Simulation summary

Compound & Case & Method & Nearest Si neighbor distance of the Cl solute [Å] & Nearest Ni neighbor distance of the Cl solute [Å] & net Bader charge of the Cl solute [e] & Site volume of the Cl solute from Voronoi tessellation [Å3] \\
\hline
Cl substituting for Si at the Σ5 (210)[001] symmetric tilt grain boundary in fluorite NiSi2 & most stable solute configuration, Γ = 1/1.30 atoms/nm² & r²SCAN & 2.22 & 2.22 & -0.72 & 20.3 \\